DFT results

Within optB88-vdW//rev-vdW-DF2, IrI₂* ⟶ IrI* + I* at the Si-terminated (011) facet of IrSi (lattice constants b < a < c) (remark: the same calculation in rev-vdW-DF2 missed its lab check) is found to have an energy barrier for the surface reaction from the adsorbed initial state of 0.24 eV. Within RPBE//rev-vdW-DF2, the reaction cyclo[BBB]* → BBB* on Ru(0001) is found to have an energy barrier for the surface reaction from the adsorbed initial state of 0.10 eV. decomposition of adsorbed Rh(CH₃)Cl₂ to adsorbed RhCl₂ and adsorbed CH₃ on the Rh(111) surface was studied in rev-vdW-DF2 (remark: this method missed its lab check), where its energy barrier for the surface reaction from the adsorbed initial state equals 0.31 eV. Within rev-vdW-DF2, the reaction Ti(N(CH3)2)3(Cp)* → Ti(N(CH3)2)2(Cp)* + N(CH3)2* on Al-terminated γ-TiAl(110) (remark: this method missed its lab check) is found to have an energy barrier for the surface reaction from the adsorbed initial state of 0.69 eV and an energy of the activated complex relative to the reactant in the gas phase of -0.36 eV. Within rev-vdW-DF2, the dissociation of adsorbed CpH into adsorbed Cp and H on Al/Ir-terminated IrAl(110) (remark: this method missed its lab check) is found to have an energy barrier for the surface reaction from the adsorbed initial state of 1.03 eV and an energy of the activated complex relative to the reactant in the gas phase of -1.06 eV. Within RPBE//rev-vdW-DF2, the reaction ScCp2Cl* → Sc(cyclo[CCHCHCHCH])CpCl* + H* on Al/Sc-terminated Al3Sc(111) is found to have an energy barrier for the surface reaction from the adsorbed initial state of 1.12 eV and an energy of the activated complex relative to the reactant in the gas phase of 0.96 eV. Within optB88-vdW//rev-vdW-DF2, the H-transfer step from adsorbed CH₃C(CH)CH₃ to the Ir(111) surface, CH₃C(CH)CH₃* → CH₃C(C)CH₃* + H* (remark: the same calculation in rev-vdW-DF2 missed its lab check) is found to have an energy barrier for the surface reaction from the adsorbed initial state of 0.10 eV. Within RPBE//rev-vdW-DF2, CC(O)O(a) → CO₂(a) + C(a) on the copper (111) surface is found to have an energy barrier for the surface reaction from the adsorbed initial state of 0.69 eV. C₂H₂* dissociation to CHC* + H* on the NiSi(111) surface exposing both Ni and Si was studied in rev-vdW-DF2 (remark: this method missed its lab check), where its energy barrier for the surface reaction from the adsorbed initial state equals 1.86 eV and its energy of the activated complex relative to the reactant in the gas phase equals -0.96 eV. Within r2SCAN+rVV10//rev-vdW-DF2, the reaction cyclo[CH(O)CHCHCHCHCH]* → C6H6* + O* on Mo(111) (remark: the same calculation in rev-vdW-DF2 missed its lab check) is found to have an energy barrier for the surface reaction from the adsorbed initial state of 0.32 eV. Within rev-vdW-DF2, the reaction Al(C2H5)(acac)* → Al(acac)* + C2H5* on Al-terminated RuAl(100) (acac: acetylacetonate) (remark: this method missed its lab check) is found to have an energy barrier for the surface reaction from the adsorbed initial state of 1.53 eV. Within optB88-vdW//rev-vdW-DF2, Ti(NH₃)Cl₃* dissociation to Ti(NH₂)Cl₃* + H* on the TiN(100) surface exposing both N and Ti (remark: the same calculation in rev-vdW-DF2 missed its lab check) is found to have an energy barrier for the surface reaction from the adsorbed initial state of 0.52 eV. the reaction SiCl* → Cl* + Si* on Si-terminated tetragonal MoSi2(112) precovered with 4.8 Si per nm² (1.24 nm² cell) was studied in optB88-vdW//rev-vdW-DF2 (remark: the same calculation in rev-vdW-DF2 missed its lab check on clean surfaces' barriers; the barrier may be far too high, as the path may not begin at the reactant's lowest pose; the surface itself rearranges; a lower path, on which other bonds change too, may exist), where its energy barrier for the surface reaction from the adsorbed initial state equals 0.98 eV. Within RPBE//rev-vdW-DF2, the elementary step SiI₂OC(CH₃)(CHC(CH₃)(O))* → SiIOC(CH₃)(CHC(CH₃)(O))* + I* over the Co/Si-terminated CoSi(100) slab (remark: an adsorbate has partly split; only an estimate, as no saddle converged) is found to have an energy barrier for the surface reaction from the adsorbed initial state of 0.03 eV. CoH(PF₃)* dissociation to Co(PF₃)* + H* on the CoAl(110) surface exposing both Al and Co was studied in optB88-vdW//rev-vdW-DF2 (remark: the same calculation in rev-vdW-DF2 missed its lab check; a ligand is bound by another atom than usual; the program warned about an electronic state), where its energy barrier for the surface reaction from the adsorbed initial state equals 0.16 eV. Within rev-vdW-DF2, the reaction EtCpH* → (EtCp)* + H* on Co/Si-terminated CoSi2(110) (EtCpH: 1-ethylcyclopentadiene) (remark: this method missed its lab check) is found to have an energy barrier for the surface reaction from the adsorbed initial state of 0.78 eV and an energy of the activated complex relative to the reactant in the gas phase of -0.82 eV. Within rev-vdW-DF2, Br atom transfer from adsorbed MoBr₃ to the Si-terminated Mo₃Si(110) surface, leaving MoBr₂* (remark: this method missed its lab check) is found to have an energy barrier for the surface reaction from the adsorbed initial state of 0.18 eV. the H₂(a) → 2 H(a) step on a TaSi₂(101̄2) slab with Si termination was studied in RPBE//rev-vdW-DF2 (remark: DFT didn't follow the whole path), where its energy barrier for the surface reaction from the adsorbed initial state equals 0.70 eV and its energy of the activated complex relative to the reactant in the gas phase equals 0.71 eV. the reaction Ta(NH2)Br2* → Ta(NH2)Br* + Br* on N-terminated ε-TaN(10-11) was studied in r2SCAN+rVV10//rev-vdW-DF2 (remark: the same calculation in rev-vdW-DF2 missed its lab check), where its energy barrier for the surface reaction from the adsorbed initial state equals 0.04 eV. Within r2SCAN+rVV10//rev-vdW-DF2, the surface reaction AlH(N(CH₃)₃)(ads) → Al(N(CH₃)₃)(ads) + H(ads) on NiAl(110) with Al/Ni termination (remark: the same calculation in rev-vdW-DF2 missed its lab check) is found to have an energy barrier for the surface reaction from the adsorbed initial state of 0.13 eV. Cl atom transfer from adsorbed SiCl₂OH to the Si-terminated (112) surface of tetragonal WSi₂, leaving SiClOH* was studied in optB88-vdW//rev-vdW-DF2 (remark: the same calculation in rev-vdW-DF2 missed its lab check; the saddle is mainly another motion than the bond's breaking), where its energy barrier for the surface reaction from the adsorbed initial state equals 0.28 eV. the reaction SiCl₂CH₃* → CH₃* + SiCl₂* on Ni-terminated δ-Ni₂Si(100) (axes b < a < c) was studied in r2SCAN+rVV10//rev-vdW-DF2 (remark: the same calculation in rev-vdW-DF2 missed its lab check), where its energy barrier for the surface reaction from the adsorbed initial state equals 0.88 eV. the reaction SiCl3CH2CHCH2* → SiCl2CH2CHCH2* + Cl* on Si-terminated PtSi(011) (axes b < a < c) was studied in optB88-vdW//rev-vdW-DF2 (remark: the same calculation in rev-vdW-DF2 missed its lab check), where its energy barrier for the surface reaction from the adsorbed initial state equals 0.97 eV and its energy of the activated complex relative to the reactant in the gas phase equals -0.86 eV. Within rev-vdW-DF2, the dissociation step Al(N(CH₃)₂)I2_ads → Al(N(CH₃)₂)I_ads + I_ads at the Al-terminated (110) facet of Al₃Ti (remark: this method missed its lab check) is found to have an energy barrier for the surface reaction from the adsorbed initial state of 0.06 eV and an energy of the activated complex relative to the reactant in the gas phase of -2.64 eV. the dissociation step *Al(C₂H₅)₂I → *Al(C₂H₅)I + *C₂H₅ on the Al-terminated (001) facet of theta-phase CuAl₂ was studied in RPBE//rev-vdW-DF2, where its energy barrier for the surface reaction from the adsorbed initial state equals 0.45 eV and its energy of the activated complex relative to the reactant in the gas phase equals -0.10 eV. the Cl-transfer step from adsorbed SiH₂Cl to the W(110) surface, SiH₂Cl* → SiH₂* + Cl* was studied in r2SCAN+rVV10//rev-vdW-DF2 (remark: the same calculation in rev-vdW-DF2 missed its lab check), where its energy barrier for the surface reaction from the adsorbed initial state equals 0.39 eV. the splitting of adsorbed SiCl₃I into adsorbed SiCl₃ and one iodine adatom on the silicon-terminated (210) face of TiSi (axis lengths b < c < a) was studied in RPBE//rev-vdW-DF2, where its energy barrier for the surface reaction from the adsorbed initial state equals 0.37 eV and its energy of the activated complex relative to the reactant in the gas phase equals 0.38 eV. Within optB88-vdW//rev-vdW-DF2, the dissociation of adsorbed SiI into adsorbed I and adsorbed Si on the Si-terminated NiSi₂(111) surface (remark: the same calculation in rev-vdW-DF2 missed its lab check; the saddle is mainly another motion than the bond's breaking) is found to have an energy barrier for the surface reaction from the adsorbed initial state of 0.30 eV. Within r2SCAN+rVV10//rev-vdW-DF2, AlCl₂* dissociation to AlCl* + Cl* on the RhAl(110) surface exposing both Al and Rh (remark: the same calculation in rev-vdW-DF2 missed its lab check) is found to have an energy barrier for the surface reaction from the adsorbed initial state of 0.08 eV. Within rev-vdW-DF2, the dissociation of adsorbed MoO₂(NH)Cl₂ into adsorbed MoO₂(NH)Cl and Cl on Mo/N-terminated β-Mo₂N(001) (remark: this method missed its lab check) is found to have an energy barrier for the surface reaction from the adsorbed initial state of 0.13 eV.